First-principles data

crystal & system & theory & remark & ⁷³Ge quadrupolar coupling constant [MHz] & EFG asymmetry parameter η & net spin within the atom's Voronoi cell [electrons] & site-projected net spin of s character (PAW sphere) [electrons] & p-orbital spin population in the atom's PAW sphere [electrons] & integrated d spin density inside the atomic PAW sphere [electrons] \\
\hline
quartz-type GeO2 & N_O-N_O pair, charge -1, spin 1/2, about C1 symmetry, nucleus: Ge with 3 O at 1.74 to 1.77 Å and 1 N at 1.81 Å, 1.81 Å from the atom with the most spin & HSE06 & this charge is never the stable one & 31.0 & 0.71 & -0.003 & -0.007 & -0.009 & 0.007 \\